First-principles data

When the initial uptake of bis(ethylcyclopentadienyl)ruthenium after the inhibitor trimethoxy(propyl)silane (100 Pa; a full layer wherever it stays) on bare Ru(0001) versus methylated amorphous SiO2 (a model of SiOCH), with 2.8 Si-CH3 and 1.4 OH per nm² (precursor at 10 Pa) is calculated with transition-state theory on r²SCAN+rVV10 (no better than guessing on published processes) (remark: this method missed its lab check on sticking probabilities; first steps on ideal surfaces, not a film's selectivity; one patch of a glass that a learned potential made; the slab may have a lower form; this approach missed its lab check on selectivity; uptake on Ru(0001) is rough; uptake on SiOCH may be too high), the log10 of the uptake rate ratio of Ru(0001) to SiOCH at 250 °C is 5.7 and the log10 of the uptake rate ratio of Ru(0001) to SiOCH at 350 °C is 3.9.